First-principles data

According to hybrid DFT (HSE06), orthorhombic V₃Mn intermetallic (Cmmm, orthorhombic) has a density of states within about 0.2 eV of the Fermi level of 0.721 states/eV per atom and a mean Fermi velocity of 4.938 10⁵ m/s.
At the TASK level, Ta2Pb2CGe3 (Pmm2) shows a density of states within about 0.2 eV of the Fermi level of 0.374 states/eV per atom.
At the DFT (LDA) level, orthorhombic MgHfZnGa intermetallic (Pmmm, orthorhombic) shows a density of states within about 0.2 eV of the Fermi level of 0.345 states/eV per atom and a mean Fermi velocity of 6.189 10⁵ m/s.
According to DFT (PBEsol), monoclinic WRuN (tungsten ruthenium nitride) (C2/m, monoclinic) has a density of states within about 0.2 eV of the Fermi level of 0.570 states/eV per atom, a shear modulus (Hill average) of 142.5 GPa, a Young's modulus (Hill average) of 377.9 GPa, a Drude plasma energy (mean over directions) of 4.167 eV, a resistivity times mean free path, ρλ (mean over directions) of 10.93 10⁻¹⁶ Ω m² and a Poisson's ratio (Hill average) of 0.326.
According to DFT (r2SCAN), orthorhombic Ta₃TiC₄ (tantalum titanium carbide) (Pmmm, orthorhombic) has a density of states within about 0.2 eV of the Fermi level of 0.323 states/eV per atom.
At the DFT (LDA) level, cubic Ru₂GaGe (ruthenium gallium germanide) (Fm3̄m, cubic) shows a density of states within about 0.2 eV of the Fermi level of 0.585 states/eV per atom and a mean Fermi velocity of 5.116 10⁵ m/s.
According to DFT (r2SCAN), LuSc2S4 (C2/m) has a density of states within about 0.2 eV of the Fermi level of 0.295 states/eV per atom.
According to DFT (r2SCAN), CaPtAuIn (R3m) (on the lattice of SrPtAuIn) has a density of states within about 0.2 eV of the Fermi level of 0.451 states/eV per atom, a mean Fermi velocity of 7.535 10⁵ m/s, a Drude plasma energy (mean over directions) of 5.866 eV, a Drude plasma energy (in the basal plane) of 6.744 eV, a Drude plasma energy (along c) of 3.502 eV and a resistivity times mean free path, ρλ (mean over directions) of 12.95 10⁻¹⁶ Ω m².
According to hybrid DFT (HSE06), rhombohedral TaZrC₂ (tantalum zirconium carbide) (R3m, rhombohedral) (cell parameters taken from TaNbC₂) has a density of states within about 0.2 eV of the Fermi level of 0.358 states/eV per atom and a mean Fermi velocity of 4.774 10⁵ m/s.
At the DFT (LDA) level, HfZrSe2Te2 (P-3m1) (-0.5% biaxial strain in the (0001) plane) shows a density of states within about 0.2 eV of the Fermi level of 0.261 states/eV per atom.
According to rMS-RPBEl, trigonal In₃SbTe₂ (P3̄m1, trigonal) has a density of states within about 0.2 eV of the Fermi level of 0.301 states/eV per atom.
According to HSE06+D3(BJ), tetragonal Ta₂Se (tantalum selenide) (P4/nmm, tetragonal) ((001) plane strained biaxially by +3%, remaining dimensions unchanged) has a density of states within about 0.2 eV of the Fermi level of 0.421 states/eV per atom, an energy relative to the unstrained cell of 41.81 meV/atom and a mean in-plane stress, positive in tension of 11.95 GPa.
According to DFT (PBEsol), tetragonal Ta₄WRu₃ intermetallic (I4/mmm, tetragonal) has a density of states within about 0.2 eV of the Fermi level of 0.822 states/eV per atom, a shear modulus (Hill average) of 93.98 GPa, a Young's modulus (Hill average) of 252.8 GPa, an elastic constant C11 of 405.2 GPa, an elastic constant C12 of 197.8 GPa and an elastic constant C13 of 208.2 GPa.
At the DFT (r2SCAN) level, monoclinic ZrNbVN₃ (zirconium niobium vanadium nitride) (Cm, monoclinic) (cell parameters taken from TaNbVN₃) shows a density of states within about 0.2 eV of the Fermi level of 0.487 states/eV per atom, a Drude plasma energy (mean over directions) of 3.008 eV and a resistivity times mean free path, ρλ (mean over directions) of 16.14 10⁻¹⁶ Ω m².
At the WC level, BaAuIn5 (P4/mmm) shows a density of states within about 0.2 eV of the Fermi level of 0.447 states/eV per atom.
According to SCAN, orthorhombic TaMoPtNi intermetallic (Pmmm, orthorhombic) has a density of states within about 0.2 eV of the Fermi level of 0.652 states/eV per atom and a mean Fermi velocity of 4.089 10⁵ m/s.
According to hybrid DFT (HSE06), rhombohedral MgLa₂FeS₆ (magnesium lanthanum iron sulfide) (R3̄, rhombohedral) has a density of states within about 0.2 eV of the Fermi level of 0.193 states/eV per atom, a spin polarisation near the Fermi level of -15.15 % and a largest spin moment on one atom of 1.214 μB.
According to HISS+SOC, tetragonal AgLa₂Y intermetallic (P4mm, tetragonal) (cell parameters taken from MgLa₂Y) has a density of states within about 0.2 eV of the Fermi level of 1.127 states/eV per atom and a mean Fermi velocity of 3.029 10⁵ m/s.
According to HISS, hexagonal Ti₂CSi (P6₃/mmc, hexagonal) ((0001) plane strained biaxially by +1.5%, remaining dimensions unchanged) has a density of states within about 0.2 eV of the Fermi level of 0.280 states/eV per atom, an energy relative to the unstrained cell of 7.971 meV/atom and a mean in-plane stress, positive in tension of 6.491 GPa.
According to DFT (r2SCAN), MAX-phase GaMo₂C (uniaxial strain ε = +1% along [11̄00]) has a density of states within about 0.2 eV of the Fermi level of 0.542 states/eV per atom, an energy relative to the unstrained cell of 0.828 meV/atom and a uniaxial stress, positive in tension of 2.049 GPa.
At the WC level, WMo8 (I4/mmm) (+3.6% biaxial strain in the (100) plane) shows a density of states within about 0.2 eV of the Fermi level of 0.662 states/eV per atom.
At the DFT (r2SCAN) level, tetragonal HfTaCu intermetallic (I4mm, tetragonal) shows a density of states within about 0.2 eV of the Fermi level of 0.960 states/eV per atom, a mean Fermi velocity of 3.430 10⁵ m/s, a Drude plasma energy (mean over directions) of 4.669 eV, a Drude plasma energy (in the basal plane) of 4.819 eV, a Drude plasma energy (along c) of 4.352 eV and a resistivity times mean free path, ρλ (mean over directions) of 9.188 10⁻¹⁶ Ω m².
At the HISS level, rhombohedral Ga₂NAs (R3m, rhombohedral) (pressurized to 6 GPa) shows a density of states within about 0.2 eV of the Fermi level of 0.070 states/eV per atom.
According to SCAN, cubic Pt₃Ga intermetallic (Pm3̄m, cubic) (cell parameters taken from Pt₃Sn) has a density of states within about 0.2 eV of the Fermi level of 0.578 states/eV per atom and a mean Fermi velocity of 3.490 10⁵ m/s.